Calculated properties

DD-PBE0 on HSE06 geometries run on wurtzite GaN in #186, defect pair of a substitutional Mn impurity at the Ga site and a F interstitial (Mn(Ga)–F(i)), charge 0, spin 3/2, about Cs symmetry, nucleus: Ga with 4 N at 1.94 to 1.98 Å, 3.22 Å from the atom with the most spin finished: ⁶⁹Ga nuclear quadrupole coupling eQV_zz/h = 8.70 MHz, spin density integrated over the atom's Voronoi cell = 0.010 electrons